compound  symmetry  case  theory  result  measured
La3AlB  Pm-3m  -  PET-OMat-S (machine-learned potential)  volume 30 Å³ per atom  -
Co2Cu3Al3  P-6m2  with the lattice vectors of Ir2Cu3Al3  GGA-PBE  net magnetic moment 0.1 μB per atom  -
calcium metatantalate (CaTa2O6)  P42/mnm  ε_biax = +2.4% in the (100) plane, all other strains zero  revPBE  theoretical band gap 2.4 eV  unstrained CaTa2O6 (phase not stated): band gap = 4.0 eV
Ga2NAs  R3m  uniaxial ε_[1-100] = +1.5%, ε⊥ = 0  MACE-MPA-0 (machine-learned potential)  energy relative to the unstrained cell 1.267 meV/atom; uniaxial stress, positive in tension 1.573 GPa  -